Calculated properties

r2SCAN+rVV10 gives orthorhombic Cd2HgSeS2 in Imm2 a volumetric mass density of 5.99 g/cm³, an E_hull (compound itself excluded from the hull) of 31 meV/atom and an E_coh per atom of 2.62 eV/atom.
r2SCAN+U predicts that triclinic Mo3LaPb2O12 in P-1 has a volumetric mass density of 6.48 g/cm³ and an E_hull (compound itself excluded from the hull) of 16 meV/atom.
r2SCAN+rVV10 predicts that tetragonal GaBiBa4Sb2O12 in P4/m has a volumetric mass density of 7.30 g/cm³, an E_hull (compound itself excluded from the hull) of 27 meV/atom and an E_coh per atom of 5.07 eV/atom.
DFT-PBEsol predicts that rhombohedral GaBe7FeB in R-3m has a volumetric mass density of 3.92 g/cm³, an E_hull (compound itself excluded from the hull) of 241 meV/atom and a D(E_F) of 0.24 per eV per atom.
DFT (r2SCAN) gives cubic AlSc3O in Pm-3m a volumetric mass density of 3.54 g/cm³, an E_hull (compound itself excluded from the hull) of -39 meV/atom, an E_coh per atom of 5.27 eV/atom and a D(E_F) of 0.64 per eV per atom.
DFT (r2SCAN) predicts that wurtzite MgO in P63mc has a volumetric mass density of 2.84 g/cm³, an E_hull (compound itself excluded from the hull) of 114 meV/atom and an E_coh per atom of 5.13 eV/atom. In experiments on MgO (Fm-3m), the cohesive energy is 998 kJ/mol, or 5.17 eV per atom (heats of formation). In experiments on MgO (phase not stated), the density is 3.5995 g/cm³ (single crystal, 73 K).
r2SCAN+rVV10 predicts that 1T-SnSe2 in P-3m1 has a volumetric mass density of 5.82 g/cm³, an E_hull (compound itself excluded from the hull) of -67 meV/atom and an E_coh per atom of 3.40 eV/atom. In experiments on it, the density is 6.01 g/cm³ (trigonal) and the cohesive energy is 3.03 eV per atom (heats of formation).
DFT (r2SCAN) gives triclinic BiLa5SrSe7 in P1 a volumetric mass density of 6.47 g/cm³, an E_hull (compound itself excluded from the hull) of 23 meV/atom and an E_coh per atom of 5.14 eV/atom.
DFT (r2SCAN) predicts that cubic Re4TaLi in F-43m has a volumetric mass density of 16.06 g/cm³, an E_coh per atom of 6.53 eV/atom and a D(E_F) of 0.575 per eV per atom.
DFT (r2SCAN) predicts that cubic SnY3N in Pm-3m has a volumetric mass density of 6.03 g/cm³, an E_hull (compound itself excluded from the hull) of 44 meV/atom, an E_coh per atom of 5.28 eV/atom and a D(E_F) of 0.54 per eV per atom.
DFT (r2SCAN) gives tetragonal AlMn2 in I4/mmm a volumetric mass density of 5.61 g/cm³, an E_hull (compound itself excluded from the hull) of 39 meV/atom, an E_coh per atom of 3.54 eV/atom and a D(E_F) of 0.76 per eV per atom.
r2SCAN+rVV10 predicts that triclinic Rb2Cs2Te3S3 in P1 has a volumetric mass density of 4.21 g/cm³, an E_hull (compound itself excluded from the hull) of 21 meV/atom and an E_coh per atom of 2.96 eV/atom.
r2SCAN+rVV10 predicts that SmOBr in P4/nmm has a volumetric mass density of 6.66 g/cm³ and an E_hull (compound itself excluded from the hull) of -141 meV/atom. In experiments on SmOBr (P4/nmm), the density is 6.616 g/cm³.
DFT (r2SCAN) predicts that tetragonal BiTlO2 in I-4 has a volumetric mass density of 9.07 g/cm³, an E_hull (compound itself excluded from the hull) of -21 meV/atom and an E_coh per atom of 3.58 eV/atom.
rev-vdW-DF2 gives LiMoOCl2F3 in C2/m a volumetric mass density of 2.61 g/cm³.
DFT (r2SCAN) gives hexagonal Re2MoN in P-6m2 a volumetric mass density of 16.07 g/cm³, an E_hull (compound itself excluded from the hull) of 71 meV/atom, an E_coh per atom of 6.58 eV/atom and a D(E_F) of 0.43 per eV per atom.
DFT (r2SCAN) predicts that monoclinic Ta2SrSi4O14 in Pc has a volumetric mass density of 4.38 g/cm³, an E_hull (compound itself excluded from the hull) of 23 meV/atom and an E_coh per atom of 6.74 eV/atom.
DFT (r2SCAN) gives cubic Re3Zr3O in Fd-3m a volumetric mass density of 12.32 g/cm³, an E_hull (compound itself excluded from the hull) of 36 meV/atom and a D(E_F) of 0.84 per eV per atom.
DFT (r2SCAN) gives tetragonal Y2O2Te in I4/mmm a volumetric mass density of 5.84 g/cm³ and an E_coh per atom of 6.49 eV/atom.
DFT (r2SCAN) gives orthorhombic CuAsTe in Pnma a volumetric mass density of 5.96 g/cm³, an E_coh per atom of 3.08 eV/atom and a D(E_F) of 0.179 per eV per atom.
DFT (r2SCAN) predicts that trigonal In4AsSe in P-3m1 has a volumetric mass density of 6.44 g/cm³, an E_hull (compound itself excluded from the hull) of 60 meV/atom, an E_coh per atom of 2.80 eV/atom and a D(E_F) of 0.26 per eV per atom.
DFT (r2SCAN) predicts that orthorhombic CsAlC2N4 in Fdd2 has a volumetric mass density of 2.43 g/cm³, an E_hull (compound itself excluded from the hull) of -28 meV/atom and an E_coh per atom of 5.46 eV/atom.
DFT (r2SCAN) predicts that tetragonal Hf11Mg4N16 in I4/mmm has a volumetric mass density of 10.57 g/cm³, an E_hull (compound itself excluded from the hull) of 24 meV/atom, an E_coh per atom of 6.72 eV/atom and a D(E_F) of 0.14 per eV per atom.
DFT (r2SCAN) gives monoclinic Ca4LuO10B3 in Cm a volumetric mass density of 3.99 g/cm³, an E_hull (compound itself excluded from the hull) of 7 meV/atom and an E_coh per atom of 6.54 eV/atom.
DFT (r2SCAN) gives CuAu3Ga4Al4 in P-43m a volumetric mass density of 8.21 g/cm³, an E_hull (compound itself excluded from the hull) of 17 meV/atom, an E_coh per atom of 3.62 eV/atom and a D(E_F) of 0.28 per eV per atom.
DFT (r2SCAN) gives TbCu2Al in Fm-3m a volumetric mass density of 7.85 g/cm³, an E_hull (compound itself excluded from the hull) of 39 meV/atom and a D(E_F) of 0.33 per eV per atom.
DFT (r2SCAN) predicts that Cs8RbAuO in Cmcm has a volumetric mass density of 2.59 g/cm³, an E_coh per atom of 1.49 eV/atom and a D(E_F) of 0.595 per eV per atom.
vdW-DF-cx predicts that trigonal Sb5Te4 in P-3m1 has a volumetric mass density of 6.65 g/cm³, an E_hull (compound itself excluded from the hull) of 42 meV/atom and a D(E_F) of 0.47 per eV per atom.
DFT (r2SCAN) predicts that chalcopyrite InCuSe2 in I-42d has a volumetric mass density of 5.68 g/cm³, an E_hull (compound itself excluded from the hull) of -35 meV/atom and an E_coh per atom of 3.40 eV/atom. When it is measured, the density is 5.77 g/cm³ (chalcopyrite) and the cohesive energy is 3.239 eV per atom (mass spectrometry).
DFT-PBEsol predicts that tetragonal Al2RuTc4Mo3 in P4/mmm has a volumetric mass density of 9.70 g/cm³, an E_hull (compound itself excluded from the hull) of 43 meV/atom and a D(E_F) of 0.65 per eV per atom.
DFT (r2SCAN) gives hexagonal VNbTiB6 in P-6m2 a volumetric mass density of 5.54 g/cm³, an E_hull (compound itself excluded from the hull) of 21 meV/atom, an E_coh per atom of 6.73 eV/atom and a D(E_F) of 0.30 per eV per atom.
DFT (r2SCAN) predicts that cubic WYBaCsO6 in F-43m has a volumetric mass density of 7.04 g/cm³, an E_hull (compound itself excluded from the hull) of 71 meV/atom and an E_coh per atom of 6.11 eV/atom.